With RPBE//rev-vdW-DF2, we obtain for the reaction MoO2Cl2* + H* → MoO2Cl* + HCl* on Si-terminated tetragonal MoSi2(112) precovered with 7.3 H per nm² (1.24 nm² of surface per periodic cell) (remark: the surface itself rearranges; the layer rearranges into a higher form than its reference, and a lower one may exist; an adsorbed state may be short-lived; it may split as it lands; the barrier may be far too high, as the path may not begin at the reactant's lowest pose) an activation barrier from the separately adsorbed reactants of 2.70 eV.
Calculations on gaseous TiF4(PMe3) (name: tetrafluoro(trimethylphosphine)titanium) with binary-encounter-Bethe (BEB) theory on Hartree-Fock orbitals with an ωB97M-V threshold (remark: not checked against measurements; Hartree-Fock's electronic state may differ from DFT's) yield a total electron-impact ionization cross section at 10 eV of 0.0369 Å², a total electron-impact ionization cross section at 12 eV of 0.329 Å², a total electron-impact ionization cross section at 15 eV of 0.903 Å², a total electron-impact ionization cross section at 20 eV of 3.55 Å², a total electron-impact ionization cross section at 30 eV of 9.26 Å² and a total electron-impact ionization cross section at 50 eV of 14.8 Å².
Calculations on an N atom (bonded to 3 H, and to Hf of the surface; donating an H bond to O) of intact adsorbed NH3 on hydroxylated m-HfO2(-111) with terminal and bridging OH coverages of 2.3 and 2.3 nm⁻² (adsorbed at a surface density of 0.76 × 10¹⁴ per cm²) with PBEsol ΔSCF on r2SCAN+rVV10 geometries (remark: not checked against measurements) yield a core-level N 1s binding-energy shift (relative to N bonded to 3 H in gaseous NH3) of -0.53 eV.
With DFT (r2SCAN), we obtain for CoSi2 in No. 225 (fluorite-type structure, under a constant hydrostatic pressure of 4 GPa, in shear on (001) along [110], other stresses relaxed, stress and strain counted from the hydrostatic state) (remark: the structure may change to another form before the highest stress; past the first instability in r2SCAN) a strain normal to the plane (at 28% shear strain) of -1.5 %, a strain normal to the plane (at 31.5% shear strain) of -0.9 %, a strain normal to the plane (at 35% shear strain) of -0.2 %, a strain normal to the plane (at 38.5% shear strain) of 0.5 % and a strain normal to the plane (at 42% shear strain) of 1.1 %.
Calculations on an O atom (bonded to 3 Ga; 3.52 Å from the defect) at interstitial H (charge +1; as a hydroxyl; nearest metals Ga at 2.5 Å, Ga at 2.5 Å, Zn at 2.5 Å, Zn at 2.5 Å and Ga at 2.6 Å) in amorphous Ga-Zn oxide (Ga:Zn = 5:1) with DFT (r2SCAN) (remark: not checked against measurements; a learned potential made the glass; includes a lasting rearrangement of the glass; without the cell's charged background, about 0.2 eV higher per unit of positive charge; with the core hole its sign may differ) yield an initial-state O 1s binding-energy shift (relative to its element's mean in the defect-free film) of -0.18 eV and an initial-state O 1s binding-energy shift (relative to the same atom without the defect) of 0.07 eV.
Calculations on Cl substituting for one Si atom at a depth of 4.6 Å in Si-terminated NiSi2(111) with r2SCAN+rVV10 on rescaled rev-vdW-DF2 geometries (remark: the same calculation in rev-vdW-DF2 missed its lab check on pure metals) yield a substitution energy (Cl taken from gaseous HCl minus ½ H2, Si returned to solid Si) of 3.49 eV.
Calculations on single Pd atom on free-standing ML 1H-MoSe2 with a pair of nearest-neighbour vacant Se columns (at the saddle point for penetration through the sheet) with r2SCAN+rVV10 yield a distance from the sheet's mid-plane of 0.50 Å, a Bader charge of Pd of -0.18 e, a Hirshfeld moment of Pd of 0.00 μB, a net spin moment of 0 μB, a shortest Pd-Mo distance of 2.31 Å and a shortest Pd-Se distance of 2.62 Å.
Calculations on the 12 non-hydroxyl O atoms (those within 4 Å of the defect) at interstitial H (charge +1; as a hydroxyl; nearest metals In at 2.5 Å, In at 2.7 Å, In at 2.7 Å, Zn at 2.7 Å and Ga at 2.7 Å) in a-InGaZnO4 (cooling rate 3 K/ps) with DFT (r2SCAN) (remark: not checked against measurements; a learned potential made the glass; without the cell's charged background, about 0.2 eV higher per unit of positive charge) yield a mean initial-state O 1s binding-energy shift (relative to the same atoms without the defect) of 0.18 eV.